{"compound": "monoclinic LaScTa2O8", "space_group": "Cm", "system": "neutral O vacancy (site 1 of 8), 24-atom supercell, elemental reference states", "method": "DFT (PBE)", "formation enthalpy [eV]": 5.8}
{"compound": "AgIn", "system": "(100)-cut slab, about 7 Å thick, orientation given in the ordered crystal's axes, with aluminum in place of the outermost indium", "method": "DFT (PBEsol)", "vacuum work function [eV]": 4.5}
{"compound": "tungsten", "system": "(111) slab, 4.6 Å slab", "lab value": "work function = 4.6 eV ((111) face, clean substrate before CO adsorption)", "method": "DFT (PBE)", "vacuum work function [eV]": 4.0}
{"compound": "orthorhombic Ir2RuFe6Ni3", "space_group": "Cmmm", "method": "SevenNet-l3i5 (machine-learned potential)", "cell volume per atom [Å³/atom]": 12}
{"compound": "hexagonal RhCo", "space_group": "P-6m2", "method": "DFT (PBEsol)", "cell volume per atom [Å³/atom]": 12}
{"compound": "triclinic GaAl2P2As", "space_group": "P1", "system": "neutral P vacancy (site 2 of 4), 24-atom supercell, elemental reference states", "method": "DFT-LDA", "remark": "doubtful: it includes the strain energy of another functional's geometry", "formation enthalpy [eV]": 4.0}
{"compound": "Zn3Ga2GeO8", "space_group": "Cm", "method": "DFT (PBE)", "mean interatomic distance between zinc and its 4 nearest neighbouring atoms [Å]": 2.047}
{"compound": "monoclinic AlBN2", "space_group": "Pm", "method": "HSE06@PBE", "computed largest energy gap near the Fermi level [eV]": 2.628, "computed energy gap between occupied and unoccupied states [eV]": 2.628}
{"compound": "trigonal Ga2NAs", "space_group": "P3m1", "system": "(11-20) slab, 3.6 Å slab", "method": "PBEsol+D3(BJ)", "remark": "doubtful: it includes the strain energy of another functional's geometry", "E_surf [J/m^2]": 0.7}
{"compound": "orthorhombic MgSnGe2O4", "space_group": "Amm2", "method": "DFT-LDA", "ΔHf [eV per atom]": -1.7}
{"compound": "galena (lead(II) sulfide)", "space_group": "Fm-3m", "system": "(001) slab, 6.0 Å slab", "lab value": "PbS (Fm-3m): ionisation energy = 5 eV (photoemission threshold)", "method": "DFT (PBEsol)", "ionisation energy [eV]": 4.6}
{"compound": "NiAgCu2Al2", "space_group": "P4mm", "system": "(110) surface, 6.4 Å film", "method": "DFT (PBE)", "computed band gap [eV]": 0.0}
{"compound": "WMoSeTe3", "space_group": "P3m1", "system": "As substituting for Te (site 2 of 3), 16.7% As", "method": "r2SCAN+rVV10", "computed energy gap between occupied and unoccupied states [eV]": 0.000}
{"compound": "Mg2SnBr6", "space_group": "C2/m", "method": "r2SCAN+D3(BJ)", "remark": "doubtful: it includes the strain energy of another functional's geometry", "ΔHf [eV per atom]": -1.6}
{"compound": "MoPt2Si3", "space_group": "Pmc21", "system": "Ga substituting for Si (next to 1 Mo, 5 Pt and 2 Si), 1 in 12", "method": "r2SCAN+SOC", "remark": "doubtful: it includes the strain energy of another functional's geometry", "ΔE_sub [eV]": 0.1}
{"compound": "full-Heusler NbFe2Al", "space_group": "Fm-3m", "system": "(110) slab, 6.3 Å slab", "method": "DFT (PBEsol)", "remark": "doubtful", "vacuum work function [eV]": 4.6}
{"compound": "tetragonal TaRuN", "space_group": "P4/nmm", "method": "DFT (PBE)", "lattice constant a [Å]": 3.023, "length of lattice vector c [Å]": 7.981, "ρ [g/cc]": 13.48, "average nearest-neighbor distance [Å]": 2.143, "shortest interatomic distance d_min [Å]": 2.129}
{"compound": "rhombohedral BiSbSeTe2", "space_group": "R3m", "system": "two-dimensional crystal, layer count 1", "method": "PBEsol+D3(BJ)+SOC", "ionisation energy [eV]": 5.1}
{"compound": "cubic zirconium mononitride", "system": "(001) slab, 6.9 Å slab", "method": "SevenNet-l3i5 (machine-learned potential)", "E_surf [J/m^2]": 1.2}
{"compound": "trigonal In3As2Sb", "space_group": "P3m1", "system": "(11-20) slab, 8.8 Å slab", "method": "HSE06 hybrid DFT", "computed minimum direct band gap [eV]": 1.396}
{"compound": "tetragonal Ba2Sr2HfZr3O12", "space_group": "P4mm", "method": "DFT-LDA", "electron effective mass [m_0]": 0.47}
{"compound": "trigonal Al3P2As", "space_group": "P3m1", "method": "DFT-LDA", "electron effective mass [m_0]": 0.32}
{"compound": "alpha-titanium tribromide", "system": "neutral Ti antisite on the Br site, 32-site supercell", "method": "PBE+D3(BJ)", "spin polarization ratio near the Fermi energy [%]": 69.30, "total magnetization of the cell [μ_B]": 9, "largest single-site spin moment (m_max) [μ_B]": 1.045}
{"compound": "tetragonal Al2AsSb", "space_group": "P-4m2", "system": "neutral Al vacancy (next to 2 As and 2 Sb), 32-site supercell", "method": "PBE+D3(BJ)", "computed largest energy gap near the Fermi level [eV]": 0.785, "computed energy gap between occupied and unoccupied states [eV]": 0.000}